Calculated properties

formula & case & functional & distance from the Nb centre to the nearest ligand Cl atom [Å] & longest center-to-ligand Nb–Cl distance [Å] & Nb–N distance [Å] & narrowest Cl–Nb–Cl angle [deg] & largest angle subtended at Nb by two Cl atoms [deg] & Cl-Nb-N bond angle (min.) [deg] \\
\hline
gaseous NbCl5(py)⁺ & doublet, cation of: pentachloro(pyridine)niobium & ωB97X-D3(BJ) & 2.227 & 2.449 & 2.316 & 62 & 155 & 80 \\